DFT results

Task: estimate the r2SCAN+D3(BJ) result for HfZr₂SSe₃Te₂ in Cm, no. 8.
Answer: ρ_calc 6.049 g/cm3, mean NN distance 2.676 Å, cell length a 14.26 Å, unit-cell parameter b 3.823 Å, lattice parameter c 9.338 Å and lattice angle β of the conventional cell 107.3 °

Task: estimate the HSE06 result for Ga₂In₂P₃As in Cmm2, no. 35.
Answer: ρ_calc 4.750 g/cm3, mean NN distance 2.440 Å, cell length a 8.061 Å, unit-cell parameter b 8.086 Å, lattice parameter c 5.760 Å and mean bond length at the In site for 4-fold coordination 2.548 Å